DFT results

When a defect pair of substitutional Al on the Hf site and substitutional F on the O site in polar orthorhombic HfO2 (Pca2_1) (charge +1, spin 1/2, on the O site with 3 Hf at a mean 2.10 Å, about C1 symmetry, nucleus: O with 1 Al at 1.89 Å and 2 Hf at 2.30 to 2.55 Å, with the most spin) is calculated with PBEsol on HSE06 geometries (remark: a lower, rearranged state exists; the electron may be partly the host's own), the ¹⁷O hyperfine coupling (Axx + Ayy + Azz)/3 is -31.3 MHz, the electron–nuclear dipolar coupling constant T for ¹⁷O (A∥ = A_iso + 2T) is -83.8 MHz, the ¹⁷O nuclear quadrupole coupling e²Qq/h is -7.88 MHz and the net spin within the atom's Voronoi cell is 0.550 electrons. We ran PBEsol on HSE06 geometries on a defect pair of substitutional S on the O site and interstitial O in alpha-quartz SiO2 (P3_221) (charge +1, spin 1/2, about C1 symmetry, nucleus: O with 1 S at 1.57 Å and 1 Si at 1.69 Å, 1.57 Å from the atom with the most spin) and found that its ¹⁷O hyperfine coupling (Axx + Ayy + Azz)/3 is -10.6 MHz, its electron–nuclear dipolar coupling constant T for ¹⁷O (A∥ = A_iso + 2T) is -38.0 MHz, its ¹⁷O nuclear quadrupole coupling e²Qq/h is -7.87 MHz and its net spin within the atom's Voronoi cell is 0.215 electrons. When Li on Ga's site next to N on O's site in beta-Ga2O3 (C2/m) (charge +1, spin 1, on the Ga site with 4 O at a mean 1.84 Å and the O site with 3 Ga at a mean 1.91 Å, about C1 symmetry, nucleus: O with 3 Ga at 1.80 to 1.95 Å, 2.67 Å from the atom with the most spin) is calculated with r2SCAN on HSE06 geometries (remark: in a test radical the isotropic part was over 25% off the all-electron value), the ¹⁷O hyperfine coupling (Axx + Ayy + Azz)/3 is -1.98 MHz and the electron–nuclear dipolar coupling constant T for ¹⁷O (A∥ = A_iso + 2T) is -2.79 MHz. When Mg on Al's site next to interstitial H in theta-Al2O3 (C2/m) (charge +1, spin 1/2, on the Al site with 6 O at a mean 1.93 Å, about C1 symmetry, nucleus: O with 3 Al at 1.77 to 1.87 Å, 2.63 Å from the atom with the most spin) is calculated with DD-PBE0 on HSE06 geometries (remark: HSE06, which gave the structure, may spread the hole too far), the ¹⁷O hyperfine coupling (Axx + Ayy + Azz)/3 is -10.5 MHz, the electron–nuclear dipolar coupling constant T for ¹⁷O (A∥ = A_iso + 2T) is -8.10 MHz, the ¹⁷O nuclear quadrupole coupling e²Qq/h is 4.02 MHz and the net spin within the atom's Voronoi cell is 0.043 electrons. We ran PBEsol on HSE06 geometries on a defect pair of substitutional Mg on the In site and substitutional Mg on the In site in cubic In2O3 (charge -1, spin 1/2, on the In site with 6 O at a mean 2.18 Å and the In site with 6 O at a mean 2.19 Å, about C1 symmetry, nucleus: O with 2 Mg at 2.10 to 2.26 Å and 1 In at 2.27 Å, with the most spin) (remark: this charge is never the stable one) and found that its ¹⁷O hyperfine coupling (Axx + Ayy + Azz)/3 is -26.5 MHz, its electron–nuclear dipolar coupling constant T for ¹⁷O (A∥ = A_iso + 2T) is -87.9 MHz, its ¹⁷O nuclear quadrupole coupling e²Qq/h is -10.5 MHz and its net spin within the atom's Voronoi cell is 0.603 electrons. When substitutional Bi on the Zr site in monoclinic ZrO2 (charge 0, spin 1/2, about C1 symmetry, nucleus: O with 2 Zr at 2.03 to 2.14 Å and 1 Bi at 2.13 Å, 2.13 Å from the atom with the most spin) is calculated with r2SCAN on HSE06 geometries (remark: this charge is never the stable one; in a test radical the isotropic part was over 25% off the all-electron value), the ¹⁷O hyperfine coupling (Axx + Ayy + Azz)/3 is -43.6 MHz and the electron–nuclear dipolar coupling constant T for ¹⁷O (A∥ = A_iso + 2T) is -18.9 MHz. We ran PBEsol on HSE06 geometries on a defect pair of substitutional B on the Mg site and substitutional Ti on the Mg site in MgO (Fm-3m) (charge +2, spin 1/2, about C1 symmetry, nucleus: O with 5 Mg at 2.09 to 2.14 Å and 1 Ti at 2.15 Å, 2.15 Å from the atom with the most spin) and found that its ¹⁷O hyperfine coupling (Axx + Ayy + Azz)/3 is 1.85 MHz, its electron–nuclear dipolar coupling constant T for ¹⁷O (A∥ = A_iso + 2T) is -2.73 MHz, its ¹⁷O nuclear quadrupole coupling e²Qq/h is -0.78 MHz and its net spin within the atom's Voronoi cell is 0.021 electrons. We ran DD-PBE0 on HSE06 geometries on Al on Si's site next to Ti on Hf's site in HfSiO4 (I41/amd) (charge 0, spin 1/2, about Cs symmetry, nucleus: O with 1 Si at 1.63 Å, 1 Hf at 2.10 Å and 1 Ti at 2.26 Å, 2.7 Å from the atom with the most spin, mean of 2 alike) and found that its ¹⁷O hyperfine coupling (Axx + Ayy + Azz)/3 is -4.24 MHz, its electron–nuclear dipolar coupling constant T for ¹⁷O (A∥ = A_iso + 2T) is -3.85 MHz, its ¹⁷O nuclear quadrupole coupling e²Qq/h is 3.01 MHz and its net spin within the atom's Voronoi cell is 0.019 electrons. When substitutional Ni on the Ge site in rutile GeO2 (P4_2/mnm) (charge -1, spin 1/2, about D2h symmetry, nucleus: O with 3 Ge at 1.86 to 1.89 Å, 4.38 Å from the atom with the most spin, mean of 2 alike) is calculated with DD-PBE0 on HSE06 geometries, the ¹⁷O hyperfine coupling (Axx + Ayy + Azz)/3 is -9.20 MHz, the electron–nuclear dipolar coupling constant T for ¹⁷O (A∥ = A_iso + 2T) is -1.13 MHz, the ¹⁷O nuclear quadrupole coupling e²Qq/h is 7.78 MHz and the net spin within the atom's Voronoi cell is 0.006 electrons. When Co on La's site in hexagonal La2O3 (P-3m1) (charge 0, spin 2, about Cs symmetry, nucleus: O with 1 Co at 1.83 Å and 3 La at 2.54 to 2.61 Å, 1.83 Å from the atom with the most spin, mean of 2 alike) is calculated with DD-PBE0 on HSE06 geometries, the ¹⁷O hyperfine coupling (Axx + Ayy + Azz)/3 is -12.5 MHz, the electron–nuclear dipolar coupling constant T for ¹⁷O (A∥ = A_iso + 2T) is -1.97 MHz, the ¹⁷O nuclear quadrupole coupling e²Qq/h is -2.08 MHz and the net spin within the atom's Voronoi cell is 0.269 electrons. When Re on Sn's site in rutile SnO2 (P42/mnm) (charge +2, spin 1/2, about D2h symmetry, nucleus: O with 3 Sn at 2.04 to 2.07 Å, 5.67 Å from the atom with the most spin, mean of 4 alike) is calculated with DD-PBE0 on HSE06 geometries, the ¹⁷O hyperfine coupling (Axx + Ayy + Azz)/3 is -0.69 MHz, the electron–nuclear dipolar coupling constant T for ¹⁷O (A∥ = A_iso + 2T) is -0.19 MHz, the ¹⁷O nuclear quadrupole coupling e²Qq/h is 6.64 MHz and the net spin within the atom's Voronoi cell is 0.001 electrons. We ran r2SCAN on HSE06 geometries on F on O's site next to F on O's site in HfZrO4 (Pc) (polar orthorhombic phase, Hf and Zr in alternate (001) planes, charge +1, spin 1/2, on the O site with 1 Hf and 2 Zr at a mean 2.11 Å and the O site with 2 Hf and 1 Zr at a mean 2.11 Å, about C1 symmetry, nucleus: O with 2 Zr at 2.13 to 2.14 Å and 2 Hf at 2.13 to 2.28 Å, 2.13 Å from the atom with the most spin) (remark: this charge is never the stable one; in a test radical the isotropic part was over 25% off the all-electron value) and found that its ¹⁷O hyperfine coupling (Axx + Ayy + Azz)/3 is -6.12 MHz and its electron–nuclear dipolar coupling constant T for ¹⁷O (A∥ = A_iso + 2T) is -5.79 MHz. When substitutional Mn on the Ti site in anatase (TiO2) (charge -1, spin 2, about D2d symmetry, nucleus: O with 2 Ti at 1.85 to 1.92 Å and 1 Mn at 2.02 Å, 2.02 Å from the atom with the most spin, mean of 4 alike) is calculated with HSE06, the ¹⁷O hyperfine coupling (Axx + Ayy + Azz)/3 is -10.3 MHz, the electron–nuclear dipolar coupling constant T for ¹⁷O (A∥ = A_iso + 2T) is -0.66 MHz, the ¹⁷O nuclear quadrupole coupling e²Qq/h is -1.42 MHz, the EFG asymmetry (Vxx − Vyy)/Vzz is 0.22, the net spin within the atom's Voronoi cell is 0.035 electrons and the s-projected spin magnetization within the atom's PAW sphere is 0.004 electrons.